Computed values

model SiOCH: methylated a-SiO$_{2}$, 2.8 Si-CH$_{3}$ nm⁻², 1.4 OH nm⁻², (diisopropylamino)silane adsorbed, simulation cell cross-section 1.45 nm²
functional: r²SCAN+rVV10
remark: not checked against measurements; one patch of a glass that a learned potential made; the slab may have a lower form
molecular adsorption energy (negative if bound): -0.77 eV

amorphous Si3N4 with 4.3 NH2 and 4.3 NH per nm², bis(ethylcyclopentadienyl)ruthenium adsorbed on a full inhibitor layer of benzoic acid (bound by PhCOOH + NH2* → C7H5O2* + NH3; 4.3 per nm²), less one molecule per cell,, 1.16 nm² cell
functional: ωB97M-V//r²SCAN+rVV10
remark: not checked against measurements; one patch of a glass that a learned potential made; the slab has a lower form
molecular adsorption energy (negative if bound): -1.00 eV